Calculated properties

| Crystal | System | Theory | Remark | Result |
|---|---|---|---|---|
| (101) surface of α-cristobalite SiO2 with 4.9 F/nm² | ligand transfer F* + BI3 → I* + BFI2, which hands I to a top Si atom (originally bonded to 3 O and 1 F), in-plane supercell area: 1.63 nm2 | transition-state theory on ωB97M-V//r2SCAN+rVV10 with a CCSD(T) cluster correction | r2SCAN+rVV10 missed its lab check on barriers | log10 of the rate of crossing the barrier in s⁻¹ (from the gas at 1 Torr, per free site, 150 °C) -15.4; log10 of the rate of crossing the barrier in s⁻¹ (from the gas at 1 Torr, per free site, 250 °C) -12.4; log10 of the rate of crossing the barrier in s⁻¹ (from the gas at 1 Torr, per free site, 350 °C) -10.4; log10 of the rate constant of crossing the barrier in s⁻¹ (from the adsorbed state, 150 °C) -7.4; log10 of the rate constant of crossing the barrier in s⁻¹ (from the adsorbed state, 250 °C) -3.7; log10 of the rate constant of crossing the barrier in s⁻¹ (from the adsorbed state, 350 °C) -1.2 |
| β-Si3N4(0001) facet functionalized with F at 6.0/nm² and NH at 6.0/nm² | ligand transfer F* + SiCl2(CH3)2 → Cl* + SiFCl(CH3)2, which hands Cl to a top Si atom (originally bonded to 3 N and 1 F), in-plane supercell area: 1.50 nm2 | transition-state theory on RPBE//r2SCAN+rVV10 | r2SCAN+rVV10 missed its lab check on barriers | log10 of the rate of crossing the barrier in s⁻¹ (from the gas at 1 Torr, per free site, 150 °C) -37.0; log10 of the rate of crossing the barrier in s⁻¹ (from the gas at 1 Torr, per free site, 250 °C) -30.0; log10 of the rate of crossing the barrier in s⁻¹ (from the gas at 1 Torr, per free site, 350 °C) -25.1 |
| bare Ni(111) surface | etch step NF3(g) → 2 F (each on 3 Ni) + NF (on 3 Ni) (NF3 breaking its N-F bond), in-plane supercell area: 0.83 nm2 | transition-state theory on rev-vdW-DF2//r2SCAN+rVV10 | not checked against measurements | log10 of the rate of crossing the barrier in s⁻¹ (from the gas at 1 Torr, per free site, 250 °C) 4.1; log10 of the rate of crossing the barrier in s⁻¹ (from the gas at 1 Torr, per free site, 600 °C) 3.5 |
| H-covered Si0.5Ge0.5(100) surface (2×1, 1 H on each dimer atom) | etch step (*Ge)2(*SiH)Ge• + COF2(g) → (*Ge)2(*SiH)GeF + COF(g) (the dangling bond taking F from COF2), lateral cell size: 1.22 nm² | transition-state theory on HSE06-D3(BJ)//r2SCAN+rVV10 | this method missed its lab check on barriers; one random arrangement of the alloy; semilocal DFT tends to lower or remove radicals' barriers | log10 of the rate of crossing the barrier in s⁻¹ (from the gas at 1 Torr, per free site, 25 °C) -18.5; log10 of the rate of crossing the barrier in s⁻¹ (from the gas at 1 Torr, per free site, 250 °C) -9.4; log10 of the rate of crossing the barrier in s⁻¹ (from the gas at 1 Torr, per free site, 600 °C) -4.3; log10 of the rate constant of crossing the barrier in s⁻¹ (from the adsorbed state, 25 °C) -11.2; log10 of the rate constant of crossing the barrier in s⁻¹ (from the adsorbed state, 250 °C) -1.0 |
| hydroxylated α-Al2O3(0001) (15.3 bridging OH nm⁻²) | reaction O-H* + TiBr4 → O-TiBr3* + HBr (first ligand exchange), computational cell spanning 1.37 nm^2 | transition-state theory on r2SCAN+rVV10 | this method missed its lab check on barriers | log10 of the rate of crossing the barrier in s⁻¹ (from the gas at 1 Torr, per free site, 300 °C) 2.2; log10 of the rate of crossing the barrier in s⁻¹ (from the gas at 1 Torr, per free site, 400 °C) 2.0; log10 of the rate constant of crossing the barrier in s⁻¹ (from the adsorbed state, 100 °C) 2.3; log10 of the rate constant of crossing the barrier in s⁻¹ (from the adsorbed state, 200 °C) 4.7; log10 of the rate constant of crossing the barrier in s⁻¹ (from the adsorbed state, 300 °C) 6.2; log10 of the rate constant of crossing the barrier in s⁻¹ (from the adsorbed state, 400 °C) 7.3 |
| (110) diamond surface with H coverage | reaction SiH3(g) + H* → SiH4(g) (abstraction by a radical) at a surface C atom, 1.07 nm² simulation cell | transition-state theory on RPBE//r2SCAN+rVV10 | r2SCAN+rVV10 missed its lab check on barriers | log10 of the rate of crossing the barrier in s⁻¹ (from the gas at 1 Torr, per free site, 700 °C) 1.2; log10 of the rate of crossing the barrier in s⁻¹ (from the gas at 1 Torr, per free site, 900 °C) 1.8; log10 of the rate of crossing the barrier in s⁻¹ (from the gas at 1 Torr, per free site, 1100 °C) 2.3 |
| SH/H-terminated Ge(100)-(2×1), one of each per dimer, with all SH groups on the same side of the dimer row | reaction S-H* + WF6 → S-WF5* + HF (first ligand exchange), 1.28 nm² simulation cell | transition-state theory on HSE06-D3(BJ)//r2SCAN+rVV10 | r2SCAN+rVV10 missed its lab check on barriers | log10 of the rate of crossing the barrier in s⁻¹ (from the gas at 1 Torr, per free site, 100 °C) -8.7; log10 of the rate of crossing the barrier in s⁻¹ (from the gas at 1 Torr, per free site, 200 °C) -6.9; log10 of the rate of crossing the barrier in s⁻¹ (from the gas at 1 Torr, per free site, 300 °C) -5.7; log10 of the rate of crossing the barrier in s⁻¹ (from the gas at 1 Torr, per free site, 400 °C) -4.8; log10 of the rate constant of crossing the barrier in s⁻¹ (from the adsorbed state, 100 °C) -2.6; log10 of the rate constant of crossing the barrier in s⁻¹ (from the adsorbed state, 200 °C) 0.2 |
| H-covered AlN(000-1) | reaction CH3(g) + H* → CH4(g) (abstraction by a radical) at a surface N atom, three in four outer atoms covered by H, A = 1.00 nm² | transition-state theory on rev-vdW-DF2//r2SCAN+rVV10 | r2SCAN+rVV10 missed its lab check on barriers | log10 of the rate of crossing the barrier in s⁻¹ (from the gas at 1 Torr, per free site, 1100 °C) 4.0; log10 of the rate of crossing the barrier in s⁻¹ (from the gas at 1 Torr, per free site, 1350 °C) 4.2; log10 of the rate of crossing the barrier in s⁻¹ (from the gas at 1 Torr, per free site, 1600 °C) 4.3 |
| HfF4(100) | ligand transfer F* + TiCl4 → Cl* + TiFCl3, which hands Cl to a top Hf atom (originally bonded to 6 F; already with 1 Cl in place of as many F), in-plane supercell area: 1.52 nm2 | transition-state theory on HSE06-D3(BJ)//r2SCAN+rVV10 | r2SCAN+rVV10 missed its lab check on barriers; a lower path may exist; the barrier may be largely the molecule's release from another site; the products lie above the transition state | log10 of the rate of crossing the barrier in s⁻¹ (from the gas at 1 Torr, per free site, 150 °C) -3.1; log10 of the rate of crossing the barrier in s⁻¹ (from the gas at 1 Torr, per free site, 250 °C) -2.4; log10 of the rate of crossing the barrier in s⁻¹ (from the gas at 1 Torr, per free site, 350 °C) -1.9; log10 of the rate constant of crossing the barrier in s⁻¹ (from the adsorbed state, 150 °C) 0.7; log10 of the rate constant of crossing the barrier in s⁻¹ (from the adsorbed state, 250 °C) 3.1; log10 of the rate constant of crossing the barrier in s⁻¹ (from the adsorbed state, 350 °C) 4.7 |
| clean GaAs(110) | reaction Ga(CH3)3(g) → Ga(CH3)2* + CH3* (dissociative adsorption; Ga(CH3)2 goes to the Bi atom and CH3 to the Ga atom) at two bonded surface atoms (bare Ga and bare Bi), 1.35 nm² cell | transition-state theory on RPBE//r2SCAN+rVV10 | r2SCAN+rVV10 missed its lab check on barriers; a barrierless path may exist | log10 of the rate of crossing the barrier in s⁻¹ (from the gas at 1 Torr, per free site, 400 °C) -5.7; log10 of the rate of crossing the barrier in s⁻¹ (from the gas at 1 Torr, per free site, 550 °C) -4.7; log10 of the rate of crossing the barrier in s⁻¹ (from the gas at 1 Torr, per free site, 700 °C) -3.9 |
| monoclinic HfO2(-111) hydroxylated to 2.3 terminal OH/nm² and 2.3 bridging OH/nm² | reaction O-H* + GaMe3 → O-GaMe2* + CH4 (first ligand exchange), computational cell spanning 1.31 nm^2 | transition-state theory on r2SCAN+rVV10 | this method missed its lab check on barriers; other bonds change too | log10 of the rate of crossing the barrier in s⁻¹ (from the gas at 1 Torr, per free site, 400 °C) 4.6; log10 of the rate constant of crossing the barrier in s⁻¹ (from the adsorbed state, 100 °C) 4.7; log10 of the rate constant of crossing the barrier in s⁻¹ (from the adsorbed state, 200 °C) 6.7; log10 of the rate constant of crossing the barrier in s⁻¹ (from the adsorbed state, 300 °C) 7.9; log10 of the rate constant of crossing the barrier in s⁻¹ (from the adsorbed state, 400 °C) 8.8 |
| H-covered Ge(001)-2×1 | reaction SiH4(g) + H* → SiH3* + H2(g) (exchange with a surface group; the molecule's Si atom gives one of its own H atoms to the leaving group, and takes the surface's) at a surface Sn atom next to Ge, 2.56 nm² cell | transition-state theory on RPBE//r2SCAN+rVV10 | not checked against measurements; a lower path may exist | log10 of the rate of crossing the barrier in s⁻¹ (from the gas at 1 Torr, per free site, 300 °C) -15.2; log10 of the rate of crossing the barrier in s⁻¹ (from the gas at 1 Torr, per free site, 400 °C) -12.1; log10 of the rate of crossing the barrier in s⁻¹ (from the gas at 1 Torr, per free site, 500 °C) -9.8 |